Calculations on a substitutional Pt impurity at the Ta site (Pt(Ta)) in orthorhombic tritantalum pentanitride (Cmcm) (8f site, 6-fold N coordination, ⟨d⟩ = 2.09 Å) with r²SCAN with HSE06 band edges yield a zero-phonon transition energy for hole capture by the q = +2 defect of 1.41 eV, a relaxation energy E_rel (hole capture, initial charge +2) of 0.77 eV, a ⟨ħω⟩ (h⁺ capture, initial q = +2) of 97 meV and a ΔE_b (classical, nonradiative hole capture, q = +2) of 0.13 eV.
With PBEsol at r²SCAN's lattice, we obtain for a N–vacancy defect pair (N(O)–v(O)) in C-type scandium sesquioxide (C1 geometry, q = +1) a smallest bond length r(N–Sc) at the defect centre of 2.000 Å.
Calculations on the reaction Zn-O-H* + Ti(OMe)4 → Zn-O-Ti(OMe)3* + MeOH (next cycle's ligand exchange; following O-H* + ZnMe2 → O-ZnMe* + CH4 and then O-ZnMe* + H2O → O-Zn(OH)* + CH4; the grafted Zn is bonded to one O and one OH of the surface) on α-cristobalite SiO2(101) with a single-silanol density of 4.9 nm⁻² (periodic cell with a 1.63 nm² cross section) with transition-state theory on r²SCAN+rVV10 (remark: this method missed its lab check on barriers; the products lie above the transition state) yield a base-10 logarithm of the forward reaction rate constant (s⁻¹) from the adsorbed complex at 100 °C of 3.0, a base-10 logarithm of the forward reaction rate constant (s⁻¹) from the adsorbed complex at 200 °C of 5.0, a base-10 logarithm of the forward reaction rate constant (s⁻¹) from the adsorbed complex at 300 °C of 6.4 and a base-10 logarithm of the forward reaction rate constant (s⁻¹) from the adsorbed complex at 400 °C of 7.3.
Calculations on (La, Sc) co-doped Ruddlesden-Popper Sr4Ti3O10 (2 La on Sr sites and 2 Sc on Ti sites per 2 formula units) (most stable arrangement identified, P1 cell fully relaxed at 0 GPa) with DD-PBE0 on r²SCAN+rVV10 geometries (remark: not checked against measurements; the Ruddlesden-Popper cell can't hold tilts that may lower it) yield a computed energy gap of 3.80 eV.
With DFT-r2SCAN, we obtain for vacancy-assisted Si migration in cubic rhodium aluminide (Pm-3m) (starting from Si_Rh + V_Rh, lowest-energy pair with Si moved to the Al site) a Bader atomic charge of silicon in the transition-state configuration of 1.01 e, a local magnetic moment on Si in the transition state of 0 μB, a V_rel (saddle point) of 6.8 Å³, a minimum Si-Rh distance at the transition state of 2.16 Å and a minimum Si-Al distance at the transition state of 2.63 Å.
With DFT-HSE06, we obtain for a Fe–Hf defect pair (Fe(Ga)–Hf(Ga)) in beta-gallium sesquioxide (C2/m) (charge +1, spin 5/2, on the Ga site with 6 O at a mean 2.00 Å and the Ga site with 6 O at a mean 2.00 Å, about C1 symmetry, nucleus: O with 2 Ga at 1.84 Å and 1 Fe at 1.96 Å, 1.96 Å from the atom with the most spin) a ¹⁷O isotropic hyperfine coupling constant of -15.6 MHz, an anisotropic ¹⁷O hyperfine coupling constant b (A∥ = a + 2b) of -1.84 MHz, an electric quadrupole interaction constant eQV_zz/h of O-17 of 5.98 MHz, an EFG asymmetry (V_xx − V_yy)/V_zz of 0.14, a net spin within the atom's Voronoi cell of 0.112 electrons and a site-projected net spin of s character (PAW sphere) of 0.009 electrons.
Calculations on Si on Hf's site next to W on Hf's site in HfZrO4 (Pc) (polar orthorhombic phase, Hf and Zr in alternate (001) planes, charge +1, spin 1/2, about C1 symmetry, nucleus: Hf with 7 O at 2.02 to 2.29 Å, 3.75 Å from the atom with the most spin) with PBEsol on HSE06 geometries (remark: hardly checked against measurements for such a metal; the isotropic part lacks core polarization) yield an isotropic hyperfine coupling constant of ¹⁷⁷Hf of 4.89 MHz and a dipolar ¹⁷⁷Hf hyperfine coupling constant T (A∥ = a_iso + 2T) of 0.51 MHz.
Calculations on a surface Ta atom (bonded to 5 N, and to C of the adsorbate; 0.6 Å below the adsorbate-free surface's top heavy atom; one of 2 alike) beside reacted CF (split into C (on N and Ta) and F (on Ta)) on distorted, bare (100) slab of cubic TaN (at a coverage of 0.65/nm²) with r²SCAN ΔSCF on r²SCAN+rVV10 geometries (remark: its lab check passed, but had no case like this; the thin slab distorts; the surface is metastable, as it has a lower form; the slab is probably too thin, so it may be 0.4 eV off; other products may be lower) yield a Ta 4f7/2 chemical shift referenced to the substrate's own Ta 4f7/2 line of 0.02 eV, a Ta 4f7/2 BE shift from the substrate line (initial-state part only) of -0.15 eV and a final-state component of the Ta 4f7/2 CLS (referenced to the substrate line) of 0.17 eV.